| crystal | space group | functional | E_form [eV per atom] |
|---|---|---|---|
| Mg3CdN | Pm-3m | PBEsol | -0.4 |